When a surface Y atom (bonded to 5 O, and to Cl of the adsorbate; 0.9 Å below the adsorbate-free surface's top heavy atom; one of 3 alike) beside reacted SiMe3Cl (split into C3H9Si (on O and Y) and Cl (on Y)) on bare bixbyite Y2O3(111) (coverage 0.52 per nm²) is calculated with r2SCAN ΔSCF on r2SCAN+rVV10 geometries (remark: its lab check passed, but had no case like this; its calibration, in a metal, may not carry over; other products may be lower; less sure for a transition metal in a compound), the Y 3d5/2 core-level binding energy (CLBE, from the surface's pre-adsorption vacuum level, aligned to one measured peak) is 161.03 eV.